- Ti10ON [P-1]: OFR2 (remark: doubtful: it includes the strain energy of another functional's geometry) E_mix (ref. Ti5O and Ti5N, both C2/c) -2.658 meV per atom